Simulation summary

formula  system  functional  remark  harmonic wavenumber [cm-1]  anharmonic wavenumber (Morse estimate) [cm-1]  harmonic wavenumber with D in place of H [cm-1]
hydroxylated α-cristobalite SiO2(101) (single silanols, 4.9 OH/nm²)  band of the symmetric C-H stretch of CH3 bonded to two Al (one mode per cell) at the reacting site after the step O-SiMe3* + Al2Me6 → O-Al2Me5* + SiMe4 (earlier: SiMe3(NMe2) binds at O-H and loses NMe2 as HNMe2), in-plane cell area of 1.6 nm²  r2SCAN+rVV10  such values missed their lab check in r2SCAN+rVV10; the product may have lower forms  2970  2844  2115